First-principles data

Task: estimate the HISS result for a Si vacancy near the SiO$_{2}$/Si(001) interface (model 3) (7.6 Å into the Si from interface 1, at a site bonded to 4 Si) (remark: one site in one model; the same calculation in HSE06 missed its lab check).
Answer: effective correlation energy U_eff at charge state +1 0.59 eV, effective correlation energy U_eff at charge state 0 0.39 eV and effective correlation energy U_eff at charge state -1 0.46 eV

Q: What does HISS give for a silicon vacancy close to the Si(001)/Si$_{4}$O$_{5}$N$_{2}$ interface (1.0 Å into the Si from interface 1, at a site bonded to 1 O + 3 Si) (remark: one site in one model; its rebonding leaves an atom further out short of a bond; the same calculation in HSE06 missed its lab check)?
A: The effective correlation energy U_eff at charge state +1 is 0.92 eV.

Q: What does DFT (r2SCAN) give for an In vacancy near the interface of Al2O3 on In0.5Ga0.5As(110) (2.6 Å into the In0.5Ga0.5As from interface 2, the lower (110) face of In0.5Ga0.5As against Al2O3, at a site bonded to 4 As) (remark: one site in one model; the defect moves or rebonds away from this site; includes a wider rearrangement of the stack; not converged with the cell's size; an unsure charge correction; the same calculation in HSE06 missed its lab check)?
A: The effective correlation energy U_eff at charge state 0 is -1.83 eV.

Q: What does DFT (r2SCAN) give for near-interface O interstitial in the m-HfO$_{2}$(001)/a-SiO$_{2}$ stack (0.3 Å into the monoclinic HfO2 from interface 2, bonded to 2 Si at charge +2, bonded to 2 Si at charge -2) (remark: one site in one model; the defect moves or rebonds away from this site; its depth differs with its charge; the same calculation in HSE06 missed its lab check)?
A: The effective correlation energy U_eff at charge state +1 is 0.45 eV and the effective correlation energy U_eff at charge state 0 is 1.11 eV.

Q: What does TASK give for Ti on Si's site near the interface of SiO2 on the polar faces of 4H-SiC (1.3 Å into the 4H-SiC from interface 2, the C face, (000-1), of 4H-SiC against SiO2, at a site bonded to 4 C) (remark: one site in one model; includes a wider rearrangement of the stack; not converged with the cell's size; its depth differs with its charge)?
A: The effective correlation energy U_eff at charge state -2 is 2.30 eV.

Task: estimate the TASK result for O interstitial near the amorphous HfO$_{2}$/amorphous Al$_{2}$O$_{3}$ interface (5.8 Å into the amorphous HfO2 from interface 1, bonded to 3 Hf + 1 O at charge +2, bonded to 4 Hf at charge -2) (remark: one site in one model; the same calculation in HSE06 missed its lab check).
Answer: effective correlation energy U_eff at charge state +1 -0.19 eV

Q: What does TASK give for interstitial H near the interface of GeO2 on Ge(110) (1.3 Å into the amorphous GeO2 from interface 2, bonded to 1 O at charge +1, bonded to 1 O at charge -1) (remark: one site in one model; its rebonding leaves an atom further out short of a bond; the H stays a proton, with its electrons on the stack's own atoms; its depth differs with its charge; the same calculation in HSE06 missed its lab check)?
A: The effective correlation energy U_eff at charge state 0 is 0.24 eV.

Task: estimate the TASK result for a Ge vacancy near the interface of SiO2 on Si0.75Ge0.25(110) strained to Si (4.8 Å into the Si0.75Ge0.25 from interface 1, at a site bonded to 1 Ge + 3 Si) (remark: one site in one model; a nearby site is lower; a lower state of another sort isn't counted; the carrier is trapped on other atoms nearby; the same calculation in HSE06 missed its lab check).
Answer: effective correlation energy U_eff at charge state 0 0.71 eV and effective correlation energy U_eff at charge state -1 0.21 eV

Task: estimate the DFT (r2SCAN) result for N on O's site near the interface of amorphous Al2O3 on amorphous In3GaZn2O8 (0.1 Å into the amorphous In3GaZn2O8 from interface 1, at a site bonded to 1 Al + 1 Ga + 1 In) (remark: one site in one model; includes a wider rearrangement of the stack; not converged with the cell's size; an unsure charge correction; its depth differs with its charge; the same calculation in HSE06 missed its lab check).
Answer: effective correlation energy U_eff at charge state +4 0.91 eV, effective correlation energy U_eff at charge state +3 0.36 eV and effective correlation energy U_eff at charge state +2 -0.04 eV

Task: estimate the DFT (r2SCAN) result for N on O's site near the interface of amorphous Al2O3 on amorphous InGaZnO4 (1.8 Å into the amorphous InGaZnO4 from interface 2, at a site bonded to 2 In + 2 Zn) (remark: one site in one model; includes a wider rearrangement of the stack; not converged with the cell's size; the same calculation in HSE06 missed its lab check).
Answer: effective correlation energy U_eff at charge state +1 -0.12 eV

Q: What does TASK give for S_O near the a-Al$_{2}$O$_{3}$/monolayer MoS$_{2}$ interface (3.6 Å into the amorphous Al2O3 from interface 1, at a site bonded to 3 Al) (remark: one site in one model; includes a wider rearrangement of the stack; not converged with the cell's size; the same calculation in HSE06 missed its lab check)?
A: The effective correlation energy U_eff at charge state +1 is -0.52 eV.

Q: What does TASK give for an O vacancy near the interface of HfO2/SiO2 on Si(001) (0.8 Å into the amorphous SiO2 from interface 3, the second interface of SiO2 with HfO2, at a site bonded to 2 Hf + 1 Si) (remark: one site in one model; the defect moves or rebonds away from this site; not converged with the cell's size; the same calculation in HSE06 missed its lab check)?
A: The effective correlation energy U_eff at charge state +1 is -1.32 eV.

Q: What does HSE06 (relaxed in HSE06) give for interstitial O$_{2}$ in a-InGaZnO with In:Ga:Zn = 1:4:1 (mean over sites beside voids) (remark: a learned potential made the glass; not checked against measurements, and a related check on crystals missed)?
A: The effective Hubbard correlation energy U of the defect is 0.12 eV.

Task: estimate the TASK result for an Al vacancy near the interface of Si3N4 on the polar faces of Al0.25Ga0.75N (3.9 Å into the Al0.25Ga0.75N from interface 2, the N face, (000-1), of Al0.25Ga0.75N against Si3N4, at a site bonded to 4 N) (remark: one site in one model; a nearby site is lower; a lower state of another sort isn't counted; the defect moves or rebonds away from this site; not converged with the cell's size; the same calculation in HSE06 missed its lab check).
Answer: effective correlation energy U_eff at charge state -2 0.32 eV

Task: estimate the DFT (r2SCAN) result for a Si vacancy near the interface of HfO$_{2}$/SiO$_{2}$ on Si$_{0.75}$Ge$_{0.25}$(001) pseudomorphically strained to Si (1.6 Å into the Si0.75Ge0.25 from interface 4, the lower (001) face of Si0.75Ge0.25 against SiO2, at a site bonded to 4 Si) (remark: one site in one model; includes a wider rearrangement of the stack; not converged with the cell's size; the same calculation in HSE06 missed its lab check).
Answer: effective correlation energy U_eff at charge state -1 0.48 eV

Q: What does hybrid DFT (HSE06) give for a vacant Al site near the interface of SiO$_{2}$ on both polar faces of Al$_{0.25}$Ga$_{0.75}$N (5.8 Å into the Al0.25Ga0.75N from interface 1, the metal face, (0001), of Al0.25Ga0.75N against SiO2, at a site bonded to 4 N) (remark: one site in one model; a broken-symmetry spin state; this method missed its lab check)?
A: The effective correlation energy U_eff at charge state 0 is 0.63 eV.

Task: estimate the HSE06 (relaxed in HSE06) result for interstitial O in amorphous In-Zn oxide (In:Zn = 5:1) (at a site where it rests at charge 0 as a peroxide ion, with O bonded to In at 2.26 Å, In at 2.33 Å, and O bonded to Zn at 2.06 Å, In at 2.29 Å, In at 2.36 Å) (remark: a learned potential made the glass; not checked against measurements, and a related check on crystals missed; one site in one model; includes a lasting rearrangement of the glass; a lower form of another sort isn't counted).
Answer: effective Hubbard correlation energy U of the defect -0.87 eV

Task: estimate the DD-PBE0 result for interstitial oxygen in amorphous indium gallium zinc oxide (In:Ga:Zn = 5:1:6) (at a site where it rests at charge 0 as a peroxide ion, with O bonded to In at 2.17 Å, Zn at 2.21 Å, In at 2.55 Å, and O bonded to In at 2.13 Å, In at 2.38 Å, In at 2.41 Å) (remark: a learned potential made the glass; not checked against measurements, and a related check on crystals missed; a single hole may be bound too weakly; one site in one model; a lower form of another sort isn't counted).
Answer: effective Hubbard correlation energy U of the defect -1.34 eV

Task: estimate the TASK result for Zn_Hf point defect close to the interface of amorphous HfO$_{2}$ on amorphous InGaZnO$_{4}$ (1.3 Å into the amorphous HfO2 from interface 2, at a site bonded to 6 O) (remark: one site in one model; includes a wider rearrangement of the stack; involves a charge at which the stack's own anions bond to each other; the same calculation in HSE06 missed its lab check).
Answer: effective correlation energy U_eff at charge state +1 0.08 eV, effective correlation energy U_eff at charge state 0 0.73 eV and effective correlation energy U_eff at charge state -1 -0.44 eV

Task: estimate the hybrid DFT (HSE06) result for interstitial N near the interface of amorphous Al2O3 on amorphous InGaZn4O7 (1.7 Å into the amorphous InGaZn4O7 from interface 1, bonded to 1 Al + 2 O at charge +3, bonded to 1 O + 3 Zn at charge -1) (remark: one site in one model; not converged with the cell's size; its depth differs with its charge; this method missed its lab check).
Answer: effective correlation energy U_eff at charge state +2 1.52 eV and effective correlation energy U_eff at charge state +1 -0.49 eV

Q: What does hybrid DFT (HSE06) give for nitrogen vacancy near the interface of (0001)-oriented GaN with Al$_{2}$SiO$_{5}$ (6.1 Å into the GaN from interface 2, the N face, (000-1), of GaN against Al2SiO5, at a site bonded to 4 Ga) (remark: one site in one model; this method missed its lab check)?
A: The effective correlation energy U_eff at charge state +1 is 2.63 eV and the effective correlation energy U_eff at charge state 0 is -0.18 eV.

Q: What does HISS give for interstitial O near the interface of SiO2 on Si3N4 (5.8 Å into the amorphous SiO2 from interface 1, bonded to 1 O + 1 Si at charge 0, bonded to 2 Si at charge -2) (remark: one site in one model; the defect moves or rebonds away from this site; its depth differs with its charge; the same calculation in HSE06 missed its lab check)?
A: The effective correlation energy U_eff at charge state -1 is -1.64 eV.

Q: What does HISS give for O interstitial near the HfO$_{2}$–Si(001) interface (0.6 Å into the Si from interface 2, the lower (001) face of Si against HfO2, bonded to 2 Si at charge +2, bonded to 2 Si at charge 0) (remark: one site in one model; the same calculation in HSE06 missed its lab check)?
A: The effective correlation energy U_eff at charge state +1 is -1.36 eV.

Q: What does DFT (r2SCAN) give for a Si vacancy near the interface of ZrO2/SiO2 on Si(001) (1.7 Å into the Si from interface 1, the upper (001) face of Si against SiO2, at a site bonded to 4 Si) (remark: one site in one model; a nearby site is lower; a lower state of another sort isn't counted; the defect moves or rebonds away from this site; includes a wider rearrangement of the stack; the same calculation in HSE06 missed its lab check)?
A: The effective correlation energy U_eff at charge state 0 is 0.34 eV.

Task: estimate the HISS result for an As vacancy near the Al$_{2}$O$_{3}$/GaAs(001) interface with As termination (6.5 Å into the GaAs from interface 1, the upper As-terminated (001) face of GaAs against Al2O3, at a site bonded to 4 Ga) (remark: one site in one model; not converged with the cell's size; the same calculation in HSE06 missed its lab check).
Answer: effective correlation energy U_eff at charge state 0 -0.07 eV

Q: What does DFT (r2SCAN) give for O_i near the Al$_{2}$O$_{3}$/4H-SiC(0001) interface (0.4 Å into the amorphous Al2O3 from interface 2, the C face, (000-1), of 4H-SiC against Al2O3, bonded to 1 C + 2 Si at charge +2, bonded to 1 Al + 1 C at charge -2) (remark: one site in one model; its depth differs with its charge; the same calculation in HSE06 missed its lab check)?
A: The effective correlation energy U_eff at charge state +1 is -0.94 eV.